formula, symmetry, system, theory, remark, result
orthorhombic CaMnO3 (calcium manganite), "Cmcm, no. 63", -, r2SCAN, -, Curie Weiss temperature -209 K
tetragonal IrPd4Zn5, "P4/mmm, no. 123", -, r2SCAN, -, field gradient Vzz (Ir) 4.18 ×10²¹ V/m²; field gradient's asymmetry (Ir) 0.00; quadrupole coupling size (Ir) 82.4 MHz; highest NQR line (Ir) 41.2 MHz
tetragonal Fe6IrGe, "P4/mmm, no. 123", -, r²SCAN+SOC, -, magnetic anisotropy constant -0.72 MJ/m³; magnetic anisotropy energy -0.075 meV per magnetic atom
Ta9VO25, I-4, "interstitial V, in the growth that favours it most", r²SCAN with HSE06 band edges, further charges may be stable, formation energy with Fermi level at valence band top (charge +1) 0.10 eV
brannerite-type cadmium metavanadate, "C2/m, no. 12", Cd antisite on the vanadium site, r²SCAN with HSE06 band edges, -, unpaired electrons (charge +1) 2
orthorhombic NaHgPO4, "Cmcm, no. 63", valence-band holes, HSE06+SOC, -, Seebeck coefficient at 600 K (doping 1e+18 per cm³) 777 μV/K; Seebeck coefficient at 600 K (doping 1e+19 per cm³) 578 μV/K; Seebeck coefficient at 600 K (doping 1e+20 per cm³) 381 μV/K; Seebeck coefficient at 600 K (doping 1e+21 per cm³) 191 μV/K
Ca8PN4, F-43m, -, r2SCAN, -, net magnetic moment 0.00 μB per atom
BiTaO4, Pnna, W on Ta's site, r²SCAN with HSE06 band edges, further charges may be stable, emission width at 300 K (hole capture at charge 0) 0.65 eV
(As0.9Sb0.1)2Te3, "R-3m, no. 166", substitutionally disordered alloy, HSE06, -, calculated least direct gap 0.66 eV
rhombohedral LaPdCuAu, "R3m, no. 160", recoil-free γ-ray resonance absorption by gold-197, r2SCAN, -, quadrupole splitting (Au) 2.14 mm/s; field gradient Vzz (Au) 20.1 ×10²¹ V/m²; field gradient's asymmetry (Au) 0.00
orthorhombic LaAuTe2, "Pbcm, no. 57", recoil-free γ-ray resonance absorption by gold-197, r²SCAN+rVV10, -, quadrupole splitting (Au) 4.07 mm/s; field gradient Vzz (Au) 37.6 ×10²¹ V/m²; field gradient's asymmetry (Au) 0.36
tetragonal TiVMoMn, "P4mm, no. 99", -, r²SCAN+SOC, -, magnetic anisotropy constant 0.40 MJ/m³; magnetic anisotropy energy 0.073 meV per magnetic atom